Calculations on O substituting for N in a stack of amorphous SiO2 sandwiched between TaN(001) electrodes, with 4.0 nm⁻² of excess O (3.5 Å deep in the electrode from interface 2, site with 6 Ta nearest neighbours, areal density 8.0×10¹³ cm⁻²) with LAK (remark: one site in one model; the defect moves or rebonds away from this site; not checked against measurements) yield a formation energy at the electrode's Fermi level (against O2 molecules and N2 molecules) of -2.13 eV. Calculations on F adatom on clean TaC(100) (coverage of 0.78 × 10¹⁴ cm⁻²) with RPBE (remark: the same calculation in r2SCAN+rVV10 missed its lab check) yield an adsorption energy (negative if bound) of -5.08 eV and an adsorption energy (against half a free F2 molecule) of -4.10 eV. Calculations on a C atom (in CH3; bonded to 3 H, and to Si of the surface) of reacted AlMe3 (split into C2H7AlO (with OH from the slab, on O) and CH3 (on Si)) on Si(100)-(2×1), with one OH and one H on each dimer, and every OH on the same side of the row (coverage 0.85 per nm²) with HSE06 ΔSCF on r2SCAN+rVV10 geometries (remark: not checked against measurements; other products may be lower) yield a core-level C 1s binding-energy shift (relative to C bonded to 3 H and Al in gaseous AlMe3) of -1.09 eV. Calculations on the cleavage of the Si–Ge bond by aqueous HF2⁻ in the SiH2F-GeH3 cluster model of SiGe (1 M etchant, 3 more waters treated explicitly, associative channel) with ωB97M-V/C-PCM//B3LYP-D4 (remark: this method missed its lab check; the change with temperature is unreliable; ωB97M-V's barriers for Ge and SiGe are far above those from measured etch rates) yield a log10 of the Eyring rate per bond in s⁻¹ (80 °C, 1 mol/L of etchant) of 5.2. With DFT-r2SCAN, we obtain for H on O's site in ferroelectric LiTaO3 [R3c] a Bader charge of the H atom (defect charge +1) of -0.63 e. With DFT-PBEsol, we obtain for W substituting for Si at the coincidence interface of tetragonal WSi2(110) with Ti-terminated TiN(111) (one antisite atom per 0.71 nm², 4:9 coincidence of surface cells, 0.2° rotation, TiN strained by 1.2% and 0.4%) (remark: the same calculation in r2SCAN missed its lab check; an idealized interface, with no sites tried inside the TiN; the conductor would break within itself first) a Rice-Wang change in the work of separation per antisite atom (negative if embrittling) (antisite atom on the WSi2 fracture surface) of -0.83 eV. With r2SCAN ΔSCF on r2SCAN+rVV10 geometries, we obtain for an O atom (in C5MoO5; bonded to C and Mo; one of 2 alike) of reacted Mo(CO)6 (split into C5MoO5 (on Ir and O) and CO (on Ir)) on Ir(111), with a quarter layer of O in fcc hollows (2×2) (coverage 0.98 per nm²) (remark: not checked against measurements; other products may be lower) a core-level O 1s binding-energy shift (relative to O bonded to C in gaseous hexacarbonylmolybdenum, after adding the adsorbate-free surface's work function) of -3.17 eV, an initial-state part of the O 1s shift (relative to O bonded to C in gaseous hexacarbonylmolybdenum, after adding the adsorbate-free surface's work function) of -0.83 eV and a final-state (screening) part of the O 1s shift (relative to O bonded to C in gaseous hexacarbonylmolybdenum, after adding the adsorbate-free surface's work function) of -2.34 eV. With RPBE//rev-vdW-DF2, we obtain for adsorbed Mo(C6H6)(NH3) on β-phase Mo2N(001) with a mixed Mo–N termination (remark: the same calculation in rev-vdW-DF2 missed its lab check; close to its periodic image, so may depend on the cell's size; some starts fell apart, so it may be short-lived) a formation energy (against Mo(s), CH4(g), NH3(g) and H2(g)) of 7.80 eV. Calculations on Mn on Si's site in CoSi [P213] with RPBE + defect scattering theory (remark: not checked against measurements; only the initial slope, as a whole at.% may add far less; the functionals differ widely) yield a residual resistivity in the dilute limit of 330 μΩ cm per at.%. Calculations on nitrogen substituting for oxygen in amorphous indium gallium zinc oxide (In:Ga:Zn = 2:1:1) with DFT-HSE06 (remark: a learned potential made the glass; not checked against measurements, and a related check on crystals missed) yield a standard deviation over sites of the reaction energy of filling the O vacancy (from ½N2, charge 0 when empty and -1 when filled, Fermi level at the conduction band minimum) of 0.55 eV and a standard deviation over sites of the reaction energy of filling the O vacancy (from ½N2, charge +2 when empty and -1 when filled, Fermi level at the conduction band minimum) of 0.65 eV. With DFT-HSE06, we obtain for Tc at the Ga position in cubic GaP (spin state with total moment 1 μB for defect charge +1 and 0 μB for defect charge 0) (remark: such values missed their lab check) an emission width at 0 K (electron capture at charge +1) of 0.13 eV. Calculations on a primary Ge recoil in cubic Ge [Fd-3m] (E_PKA = 51.4 eV, one run, T = 0 K, 144 atoms, CN = 4 (Ge), initial velocity along [-0.04 -0.73 1], 35° off the PKA→bonded neighbor vector, impact parameter b = 0.6 Å to Ge 4.0 Å ahead) with r2SCAN molecular dynamics yield a number of vacant Ge sites left of 1, a number of atoms left out of place (interstitial, shifted or on another element's site) of 1, a number of atoms that took a like atom's site of 5 and a final distance of the struck atom from its site of 4.5 Å. With PBEsol on HSE06 geometries, we obtain for an N dangling bond (backed by two Si) (charge -1; 0.3 Å into the amorphous Si3N4 from the interface; nearest its centre are N at 0.0 Å, Si at 1.6 Å and Si at 1.6 Å) in a stack of Si3N4/Si(001) stack (remark: atoms' shifts narrowly missed their lab check; one small model of the interface) an initial-state N 1s binding-energy shift caused by the defect (one atom 0.0 Å from the defect's centre) of -2.07 eV, an initial-state Si 2p binding-energy shift caused by the defect (one atom 1.6 Å from the defect's centre, the lower in value of 2 sorts there) of -1.06 eV, an initial-state Si 2p binding-energy shift caused by the defect (one atom 1.6 Å from the defect's centre, the higher in value of 2 sorts there) of -0.94 eV, an initial-state N 1s binding-energy shift caused by the defect (mean over 2 atoms 2.8 Å from the defect's centre) of -0.61 eV, an initial-state N 1s binding-energy shift caused by the defect (mean over 2 atoms 2.9 Å from the defect's centre) of -0.53 eV and an initial-state Si 2p binding-energy shift caused by the defect (one atom 3.3 Å from the defect's centre) of -0.39 eV. Calculations on hydrogen interstitial near the heterointerface of an amorphous HfO2 film on amorphous InGaZnO4 (5.8 Å into the amorphous InGaZnO4 from interface 1, bonded to 1 O at charge +1, bonded to 1 Ga + 1 In + 1 Zn at charge -1) with DFT-HSE06 (remark: one site in one model; one charge is only metastable; the glass itself may hold the carrier; this method missed its lab check; includes rebonding) yield a mass-weighted displacement ΔQ between the charge states (+1/-1) of 15.5 amu^½ Å. Calculations on a Ga atom (neighbours O at 1.84, 1.89, 1.90 and 1.90 Å; nearest metal Ga at 3.18 Å; 4.49 Å from the defect) at an O vacancy (charge +1; the missing O was bonded to 4 Ga; nearest metals Ga at 1.8 Å, Ga at 2.2 Å, Ga at 2.2 Å, Ga at 2.3 Å and Ga at 3.4 Å) in amorphous Ga2O3 with HSE06 on r2SCAN geometries (remark: a learned potential made the glass; this form is never the stable one in HSE06) yield a net s spin on the atom (in its PAW sphere) of 0.002 electrons, a net p spin on the atom (in its PAW sphere) of 0.002 electrons and a net d spin on the atom (in its PAW sphere) of 0.001 electrons. With DD-RSH-CAM, we obtain for Mo at the Si position in sinoite (Si2ON2) a zero phonon line (electron capture at charge +1) of 5.14 eV, a relaxation energy (electron capture at charge +1) of 1.00 eV, a mean phonon energy (electron capture at charge +1) of 115 meV, a lower bound on the Huang Rhys factor (electron capture at charge +1) of 8.6, a classical barrier to nonradiative capture (electron capture at charge +1) of 4.31 eV and an emission peak if radiative (electron capture at charge +1) of 4.14 eV.